Calculated properties

HISS predicts that a Ge-on-C substitution (site 4 of 4) in C7Si6Ti (Imm2, #44) (7.14% Ge) has a calculated widest gap near the Fermi level of 0.849 eV and a calculated gap between filled and empty levels of 0.849 eV.
DFT-LDA gives a neutral Sn vacancy in Ni2SnTi2 (P42/mnm, #136) (40-atom cell) a density of states within about 0.4 eV of the Fermi level of 0.736 states/eV per atom.
DFT (r2SCAN) gives TiCl2 (Fmm2) a calculated smallest direct gap of 1.167 eV.
DFT (PBEsol) predicts that Sn2SiGeO8 (C2) has a static dielectric constant of 6.1.
hybrid DFT (HSE06) gives Al2Ga4P3Sb3 (Cm, #8) (remark: doubtful: it includes the strain energy of another functional's geometry) a formation energy of -0.34 eV per atom.
optB88-vdW gives a W-on-Mo substitution (site 1 of 2) in C7Mo2NbTa4 (Cm, #8) (1 in 6) a density of states within about 0.4 eV of the Fermi level of 0.385 states/eV per atom.
hybrid DFT (HSE06) gives Al substituting for Ge in LaZn2GaGe (Cmme) (1 in 6) a substitution energy of 0.38 eV.
HISS gives a (110)-oriented film of As2Cs2Ga2O (about 8 Å thick (on the ordered crystal's own axes)) an ionization potential of 3.59 eV.